Calculated properties

## aqueous Ti(OH)2F-OTi(OH)3 + HF2⁻ reaction (Ti–O cleavage, TiO2 cluster model), 3 further explicit waters, etchant at 1 mol/L, a path on which the metal first binds the new group
ωB97M-V/SMD//B3LYP-D4 results
remark: this method missed its lab check; the change with temperature is unreliable; the metal has fewer neighbors than in many solids, so may react far more easily than its film; the metal may hold too few waters; ωB97M-V's barriers on metals are below measured ones; forms with a further bridge, which can be much lower, were left out
overall free-energy barrier ΔG‡ (80 °C, largest climb from the reactants or any earlier minimum): 63.1 kJ mol⁻¹
log₁₀(k_TST/s⁻¹) per bond (80 °C, [etchant] = 1 M): 3.5

## aqueous cleavage of the Si-N bond of Si(SiH3)(NH2)2-NHSiH3 (a cluster model of silicon-rich nitride) by HF with H3O⁺, 3 further explicit waters, etchant at 1 mol/L, its parts already together, associative path
ωB97M-V/SMD//B3LYP-D4 results
remark: this method missed its lab check; the change with temperature is unreliable; probably overstates the barrier, as another protonated group would leave first; ωB97M-V's Si-N barriers are far below those from measured etch rates
overall free-energy barrier ΔG‡ (80 °C, largest climb from the reactants or any earlier minimum): 37.1 kJ mol⁻¹
log10(k_Eyring/s⁻¹) per bond at 80 °C with 1 mol/L pre-associated etchant: 7.4

## the aqueous oxidation of the Ge-H bond of GeH(GeH3)2-H (a cluster model of germanium) by HOCl, 3 further explicit waters, etchant at 1 mol/L, one-step oxidation
ωB97M-V/SMD//B3LYP-D4 results
remark: this method missed its lab check; the change with temperature is unreliable; B3LYP-D4 and ωB97M-V disagree, so the saddle may be misplaced; ωB97M-V's barriers for Ge and SiGe are far above those from measured etch rates
overall free-energy barrier ΔG‡ (80 °C, largest climb from the reactants or any earlier minimum): 134.8 kJ mol⁻¹
log₁₀(k_TST/s⁻¹) per bond (80 °C, [etchant] = 1 M): -7.1

## In–N hydrolysis (cluster: InCl2(H2O)-NH2, model for: InN, reagent and solvent: water), 3 further explicit waters, in pure water, hydrolysis
ωB97M-V/SMD//B3LYP-D4 results
remark: this method missed its lab check; the change with temperature is unreliable; the metal has fewer neighbors than in many solids, so may react far more easily than its film; the metal may hold too few waters; ωB97M-V's barriers on metals are below measured ones
overall free-energy barrier ΔG‡ (80 °C, largest climb from the reactants or any earlier minimum): 53.2 kJ mol⁻¹
common logarithm of the transition-state theory (TST) rate per bond per second in pure water at 80 °C: 5.0
overall free-energy barrier ΔG‡ (160 °C, largest climb from the reactants or any earlier minimum): 64.8 kJ mol⁻¹
common logarithm of the transition-state theory (TST) rate per bond per second in pure water at 160 °C: 5.1

## the aqueous cleavage of the Si-N bond of Si(NH2)(OH)2-N(SiH3)2 (a cluster model of silicon nitride) by OH⁻, 3 further explicit waters, etchant at 1 mol/L, associative path
ωB97M-V/SMD//B3LYP-D4 results
remark: this method missed its lab check; the change with temperature is unreliable; ωB97M-V's Si-N barriers are far below those from measured etch rates
overall free-energy barrier ΔG‡ (80 °C, largest climb from the reactants or any earlier minimum): 57.1 kJ mol⁻¹
log₁₀(k_TST/s⁻¹) per bond (80 °C, [etchant] = 1 M): 4.4

## the aqueous oxidation of the Si-H bond of Si(GeH3)3-H (a cluster model of SiGe) by H2O2, 3 further explicit waters, etchant at 1 mol/L, multistep oxidation
ωB97M-V/SMD//B3LYP-D4 results
remark: this method missed its lab check; the change with temperature is unreliable
overall free-energy barrier ΔG‡ (80 °C, largest climb from the reactants or any earlier minimum): 156.3 kJ mol⁻¹
log₁₀(k_TST/s⁻¹) per bond (80 °C, [etchant] = 1 M): -10.3

## the aqueous oxidation of the Ge-Si bond of Ge(SiH3)(OH)2-SiH3 (a cluster model of SiGe) by H2O2 with HF, 3 further explicit waters, etchant at 1 mol/L, its parts already together, multistep oxidation
ωB97M-V/SMD//B3LYP-D4 results
remark: this method missed its lab check; the change with temperature is unreliable; ωB97M-V's barriers for Ge and SiGe are far above those from measured etch rates
overall free-energy barrier ΔG‡ (80 °C, largest climb from the reactants or any earlier minimum): 71.1 kJ mol⁻¹
log10(k_Eyring/s⁻¹) per bond at 80 °C with 1 mol/L pre-associated etchant: 2.3

## Si–N hydrolysis (cluster: Si(NH2)3-N(CH3)2, model for: SiCN, reagent and solvent: water), 3 further explicit waters, in pure water, associative path
ωB97M-V/SMD//B3LYP-D4 results
remark: this method missed its lab check; the change with temperature is unreliable; ωB97M-V's Si-N barriers are far below those from measured etch rates
overall free-energy barrier ΔG‡ (80 °C, largest climb from the reactants or any earlier minimum): 61.4 kJ mol⁻¹
common logarithm of the transition-state theory (TST) rate per bond per second in pure water at 80 °C: 3.8
overall free-energy barrier ΔG‡ (160 °C, largest climb from the reactants or any earlier minimum): 74.2 kJ mol⁻¹
common logarithm of the transition-state theory (TST) rate per bond per second in pure water at 160 °C: 4.0

## the aqueous oxidation of the Si-Si bond of SiH(OH)2-SiH3 (a cluster model of silicon) by HO2⁻, 3 further explicit waters, etchant at 1 mol/L, multistep oxidation
ωB97M-V/SMD//B3LYP-D4 results
remark: this method missed its lab check; the change with temperature is unreliable
overall free-energy barrier ΔG‡ (80 °C, largest climb from the reactants or any earlier minimum): 28.7 kJ mol⁻¹
log₁₀(k_TST/s⁻¹) per bond (80 °C, [etchant] = 1 M): 8.6

## cleavage of the Zr–O bond of the zirconium silicate cluster model Zr(OH)3-OSi(OH)3 by HF2⁻ in water, 3 further explicit waters, etchant at 1 mol/L, a path on which the metal first binds the new group
ωB97M-V/SMD//B3LYP-D4 results
remark: this method missed its lab check; the change with temperature is unreliable; the metal has fewer neighbors than in many solids, so may react far more easily than its film; the metal may hold too few waters; ωB97M-V's barriers on metals are below measured ones; forms with a further bridge, which can be much lower, were left out
overall free-energy barrier ΔG‡ (80 °C, largest climb from the reactants or any earlier minimum): 55.6 kJ mol⁻¹
log₁₀(k_TST/s⁻¹) per bond (80 °C, [etchant] = 1 M): 4.6

## aqueous cleavage of the Si-O bond of SiF2-O in the ring SiF2O(SiH2O)3 (a cluster model of SiO2) by HF with H3O⁺, 3 further explicit waters, etchant at 1 mol/L, its parts already together, associative path
ωB97M-V/SMD//B3LYP-D4 results
remark: this method missed its lab check; the change with temperature is unreliable
overall free-energy barrier ΔG‡ (80 °C, largest climb from the reactants or any earlier minimum): 64.6 kJ mol⁻¹
log10(k_Eyring/s⁻¹) per bond at 80 °C with 1 mol/L pre-associated etchant: 3.3

## Si–Si oxidation reaction between the HO2⁻ anion and the Si(SiH3)2F–SiH3 molecular cluster model of silicon in water, 3 further explicit waters, etchant at 1 mol/L, multistep oxidation
ωB97M-V/SMD//B3LYP-D4 results
remark: this method missed its lab check; the change with temperature is unreliable; rough, as its top isn't a saddle
Gibbs energy of activation at 80 °C taken as the largest increase from the reactants or any preceding minimum on or off the reaction path: 29.9 kJ mol⁻¹
log₁₀(k_TST/s⁻¹) per bond (80 °C, [etchant] = 1 M): 8.4

## reaction of HBr with Hf(OH)3–OHf(OH)3 (model compound for HfO2) that cleaves the Hf–O linkage in aqueous solution, 3 further explicit waters, etchant at 1 mol/L, its parts already together, a path on which the metal first binds the new group
ωB97M-V/SMD//B3LYP-D4 results
remark: this method missed its lab check; the change with temperature is unreliable; the metal has fewer neighbors than in many solids, so may react far more easily than its film; the metal may hold too few waters; ωB97M-V's barriers on metals are below measured ones; forms with a further bridge, which can be much lower, were left out
overall free-energy barrier ΔG‡ (80 °C, largest climb from the reactants or any earlier minimum): 59.4 kJ mol⁻¹
log10(k_Eyring/s⁻¹) per bond at 80 °C with 1 mol/L pre-associated etchant: 4.1

## the aqueous cleavage of the Si-N bond of Si(NH2)2(OH)-N(SiH3)2 (a cluster model of silicon nitride) by acid hydrolysis with H3O⁺, 3 further explicit waters, etchant at 1 mol/L, associative path
ωB97M-V/SMD//B3LYP-D4 results
remark: this method missed its lab check; the change with temperature is unreliable; probably overstates the barrier, as another protonated group would leave first; ωB97M-V's Si-N barriers are far below those from measured etch rates
overall free-energy barrier ΔG‡ (80 °C, largest climb from the reactants or any earlier minimum): 76.2 kJ mol⁻¹
log₁₀(k_TST/s⁻¹) per bond (80 °C, [etchant] = 1 M): 1.6
overall free-energy barrier ΔG‡ (160 °C, largest climb from the reactants or any earlier minimum): 80.4 kJ mol⁻¹
log₁₀(k_TST/s⁻¹) per bond (160 °C, [etchant] = 1 M): 3.3

## the aqueous cleavage of the Si-O bond of Si(OSiH3)3-OSiH3 (a cluster model of SiO2) by OH⁻, 3 further explicit waters, etchant at 1 mol/L, associative path
ωB97M-V/SMD//B3LYP-D4 results
remark: this method missed its lab check; the change with temperature is unreliable
overall free-energy barrier ΔG‡ (80 °C, largest climb from the reactants or any earlier minimum): 66.8 kJ mol⁻¹
log₁₀(k_TST/s⁻¹) per bond (80 °C, [etchant] = 1 M): 3.0

## the aqueous cleavage of the Si-O bond of Si(OH)2-O in the ring Si(OH)2O(SiH2O)4 (a cluster model of SiO2) by HF, 3 further explicit waters, etchant at 1 mol/L, associative path
ωB97M-V/SMD//B3LYP-D4 results
remark: this method missed its lab check; the change with temperature is unreliable
overall free-energy barrier ΔG‡ (80 °C, largest climb from the reactants or any earlier minimum): 56.6 kJ mol⁻¹
log₁₀(k_TST/s⁻¹) per bond (80 °C, [etchant] = 1 M): 4.5

## the aqueous cleavage of the B-F bond of [B(OH)2F-F]⁻ by water, 3 further explicit waters, in pure water, dissociative path
ωB97M-V/SMD//B3LYP-D4 results
remark: this method missed its lab check; the change with temperature is unreliable
overall free-energy barrier ΔG‡ (80 °C, largest climb from the reactants or any earlier minimum): 66.8 kJ mol⁻¹
common logarithm of the transition-state theory (TST) rate per bond per second in pure water at 80 °C: 3.0
overall free-energy barrier ΔG‡ (160 °C, largest climb from the reactants or any earlier minimum): 79.7 kJ mol⁻¹
common logarithm of the transition-state theory (TST) rate per bond per second in pure water at 160 °C: 3.3

## wet-etch step in which aqueous HF2⁻ breaks the SiF-Si dimer backbond of the H-capped Si9 cage cut from Si(100), 3 further explicit waters, etchant at 1 mol/L, associative path
ωB97M-V/SMD//B3LYP-D4 results
remark: this method missed its lab check; the change with temperature is unreliable; rough, as its top isn't a saddle; B3LYP-D4 and ωB97M-V disagree, so the saddle may be misplaced
overall free-energy barrier ΔG‡ (80 °C, largest climb from the reactants or any earlier minimum): 74.6 kJ mol⁻¹
log₁₀(k_TST/s⁻¹) per bond (80 °C, [etchant] = 1 M): 1.8

## rupture of the silicon–carbon bond of the low-k organosilicate model compound Si(OSiH3)3-CH3 by H3PO4 in an aqueous medium, 3 further explicit waters, etchant at 1 mol/L, direct path with no adduct
ωB97M-V/SMD//B3LYP-D4 results
remark: this method missed its lab check; the change with temperature is unreliable
overall free-energy barrier ΔG‡ (80 °C, largest climb from the reactants or any earlier minimum): 206.6 kJ mol⁻¹
log₁₀(k_TST/s⁻¹) per bond (80 °C, [etchant] = 1 M): -17.7
overall free-energy barrier ΔG‡ (160 °C, largest climb from the reactants or any earlier minimum): 224.7 kJ mol⁻¹
log₁₀(k_TST/s⁻¹) per bond (160 °C, [etchant] = 1 M): -14.1

## aqueous Ge(OH)3-OGe(OH)3 + HF2⁻ reaction (Ge–O cleavage, GeO2 cluster model), 3 further explicit waters, etchant at 1 mol/L, associative path
ωB97M-V/SMD//B3LYP-D4 results
remark: this method missed its lab check; the change with temperature is unreliable
overall free-energy barrier ΔG‡ (80 °C, largest climb from the reactants or any earlier minimum): 32.4 kJ mol⁻¹
log₁₀(k_TST/s⁻¹) per bond (80 °C, [etchant] = 1 M): 8.1

## aqueous oxidation of the Si-Si bond of SiH2(OH)-SiH2BH3⁻ (a cluster model of boron-doped silicon) by H2O2, 3 further explicit waters, etchant at 1 mol/L, multistep oxidation
ωB97M-V/SMD//B3LYP-D4 results
remark: this method missed its lab check; the change with temperature is unreliable
overall free-energy barrier ΔG‡ (80 °C, largest climb from the reactants or any earlier minimum): 135.3 kJ mol⁻¹
log₁₀(k_TST/s⁻¹) per bond (80 °C, [etchant] = 1 M): -7.1

## aqueous cleavage of the Si-Si bond of Si(OSiH3)(SiH3)(OH)-SiH3 (a cluster model of silicon with oxygen) by F⁻, 3 further explicit waters, etchant at 1 mol/L, associative path
ωB97M-V/SMD//B3LYP-D4 results
remark: this method missed its lab check; the change with temperature is unreliable
overall free-energy barrier ΔG‡ (80 °C, largest climb from the reactants or any earlier minimum): 60.0 kJ mol⁻¹
log₁₀(k_TST/s⁻¹) per bond (80 °C, [etchant] = 1 M): 4.0

## breaking of the Ge-O bond in a cluster model of SiGe oxide, Ge(OH)3-OSiH3, on reaction with NH3 in the aqueous phase, 3 further explicit waters, etchant at 1 mol/L, associative path
ωB97M-V/SMD//B3LYP-D4 results
remark: this method missed its lab check; the change with temperature is unreliable
overall free-energy barrier ΔG‡ (80 °C, largest climb from the reactants or any earlier minimum): 79.9 kJ mol⁻¹
log₁₀(k_TST/s⁻¹) per bond (80 °C, [etchant] = 1 M): 1.1

## aqueous-phase, H2PO4⁻-mediated Si–N hydrolysis of the SiN_x cluster model Si(NHSiH3)2F-NHSiH3, 3 further explicit waters, etchant at 1 mol/L, associative path
ωB97M-V/SMD//B3LYP-D4 results
remark: this method missed its lab check; the change with temperature is unreliable; ωB97M-V's Si-N barriers are far below those from measured etch rates
overall free-energy barrier ΔG‡ (80 °C, largest climb from the reactants or any earlier minimum): 59.6 kJ mol⁻¹
log₁₀(k_TST/s⁻¹) per bond (80 °C, [etchant] = 1 M): 4.0
overall free-energy barrier ΔG‡ (160 °C, largest climb from the reactants or any earlier minimum): 77.7 kJ mol⁻¹
log₁₀(k_TST/s⁻¹) per bond (160 °C, [etchant] = 1 M): 3.6

## aqueous cleavage of the Si-Si bond of SiF-Si across the dimer of a nine-atom cage cut from Si(100) and capped with H (a cluster model of silicon) by HF, 3 further explicit waters, etchant at 1 mol/L, associative path
ωB97M-V/SMD//B3LYP-D4 results
remark: this method missed its lab check; the change with temperature is unreliable
overall free-energy barrier ΔG‡ (80 °C, largest climb from the reactants or any earlier minimum): 76.3 kJ mol⁻¹
log₁₀(k_TST/s⁻¹) per bond (80 °C, [etchant] = 1 M): 1.6

## Si–Si bond rupture in aqueous medium with NH2O⁻ as the etching species (silicon represented by the cluster SiH(SiH3)2–SiH3), 3 further explicit waters, etchant at 1 mol/L, associative path
ωB97M-V/SMD//B3LYP-D4 results
remark: this method missed its lab check; the change with temperature is unreliable
overall free-energy barrier ΔG‡ (80 °C, largest climb from the reactants or any earlier minimum): 74.8 kJ mol⁻¹
log₁₀(k_TST/s⁻¹) per bond (80 °C, [etchant] = 1 M): 1.8

## Si–H bond-breaking reaction of the model silicon cluster SiH(SiH3)2-H with OH⁻ in water, 4 further explicit waters, etchant at 1 mol/L, associative path
ωB97M-V/SMD//B3LYP-D4 results
remark: this method missed its lab check; the change with temperature is unreliable
overall free-energy barrier ΔG‡ (80 °C, largest climb from the reactants or any earlier minimum): 79.4 kJ mol⁻¹
log₁₀(k_TST/s⁻¹) per bond (80 °C, [etchant] = 1 M): 1.1

## the aqueous cleavage of the Si-N bond of Si(OH)3-NH2 (a cluster model of silicon nitride) by NH2OH (by its O), 3 further explicit waters, etchant at 1 mol/L, associative path
ωB97M-V/SMD//B3LYP-D4 results
remark: this method missed its lab check; the change with temperature is unreliable; ωB97M-V's Si-N barriers are far below those from measured etch rates
overall free-energy barrier ΔG‡ (80 °C, largest climb from the reactants or any earlier minimum): 61.9 kJ mol⁻¹
log₁₀(k_TST/s⁻¹) per bond (80 °C, [etchant] = 1 M): 3.7

## the aqueous cleavage of the Al-N bond of Al(OH)2(H2O)-NHAl(OH)2(H2O) (a cluster model of AlN) by HF2⁻, 3 further explicit waters, etchant at 1 mol/L, a path on which the metal first binds the new group
ωB97M-V/SMD//B3LYP-D4 results
remark: this method missed its lab check; the change with temperature is unreliable; the metal has fewer neighbors than in many solids, so may react far more easily than its film; the metal may hold too few waters; ωB97M-V's barriers on metals are below measured ones; forms with a further bridge, which can be much lower, were left out
overall free-energy barrier ΔG‡ (80 °C, largest climb from the reactants or any earlier minimum): 44.1 kJ mol⁻¹
log₁₀(k_TST/s⁻¹) per bond (80 °C, [etchant] = 1 M): 6.3

## Zr–O hydrolysis (cluster: Zr(OH)2F-OZr(OH)3, model for: ZrO2, reagent and solvent: water), 3 further explicit waters, in pure water, hydrolysis
ωB97M-V/SMD//B3LYP-D4 results
remark: this method missed its lab check; the change with temperature is unreliable; the metal has fewer neighbors than in many solids, so may react far more easily than its film; the metal may hold too few waters; ωB97M-V's barriers on metals are below measured ones; forms with a further bridge, which can be much lower, were left out
overall free-energy barrier ΔG‡ (80 °C, largest climb from the reactants or any earlier minimum): 58.4 kJ mol⁻¹
common logarithm of the transition-state theory (TST) rate per bond per second in pure water at 80 °C: 4.2
overall free-energy barrier ΔG‡ (160 °C, largest climb from the reactants or any earlier minimum): 60.8 kJ mol⁻¹
common logarithm of the transition-state theory (TST) rate per bond per second in pure water at 160 °C: 5.6

## the aqueous cleavage of the Si-N bond of Si(NHSiH3)(NH2)2-NHSiH3 (a cluster model of silicon nitride) by OH⁻, 3 further explicit waters, etchant at 1 mol/L, associative path
ωB97M-V/SMD//B3LYP-D4 results
remark: this method missed its lab check; the change with temperature is unreliable; ωB97M-V's Si-N barriers are far below those from measured etch rates
overall free-energy barrier ΔG‡ (80 °C, largest climb from the reactants or any earlier minimum): 71.0 kJ mol⁻¹
log₁₀(k_TST/s⁻¹) per bond (80 °C, [etchant] = 1 M): 2.4

## oxidation of the SiGe model compound Si(GeH3)F2–H at the Si–H bond with HO2⁻ in aqueous solution, 3 further explicit waters, etchant at 1 mol/L, multistep oxidation
ωB97M-V/SMD//B3LYP-D4 results
remark: this method missed its lab check; the change with temperature is unreliable; probably too high, as this functional overestimates saddles with a long O-O bond
overall free-energy barrier ΔG‡ (80 °C, largest climb from the reactants or any earlier minimum): 76.3 kJ mol⁻¹
log₁₀(k_TST/s⁻¹) per bond (80 °C, [etchant] = 1 M): 1.6